Computed values

When a neutral missing indium atom (v(In)) (site 4 of 6) in AlIn6P2As5 in Cm, #8 (42-atom supercell) is calculated with GGA-PBEsol, the calculated E_LUMO − E_HOMO is 0.000 eV.

When the neutral nitrogen interstitial (N(i)) in Nb2Ta4HfC7 in C2/m, #12 (vs. pure elements, 28 atoms/cell) is calculated with HSE (remark: doubtful: it includes the strain energy of another functional's geometry), the formation energy is 3.88 eV.